Computed values

* α-alumina, C_O-Zn_Al complex, q = 0, S = 1/2, approximately C1 symmetry: DD-PBE0 on HSE06 geometries (remark: this charge is never the stable one) net spin on all the Al atoms 0.07 electrons, net spin on all the C atoms 0.70 electrons, net spin on all the O atoms 0.20 electrons, net spin on all the Zn atoms 0.03 electrons
* wurtzite AlN in P63mc, Ta on Al's site, charge 0, spin 1, about C3v symmetry: DD-PBE0 on HSE06 geometries net spin on all the Al atoms 0.27 electrons, net spin on all the N atoms 0.45 electrons, net spin on all the Ta atoms 1.29 electrons